DFT results

Crystal, Space group, Case, Theory, Remark, Result
RuY8, P-62m, "neutral interstitial B (B_i), 27-atom simulation cell", r²SCAN, -, largest shift of a host atom 0.307 Å
Al8PAs5Sb2, Pm, "neutral interstitial Al (Al_i), 48-atom simulation cell", LAK, doubtful, net spin moment of the cell 0.250 μB; largest spin moment on one atom 0.011 μB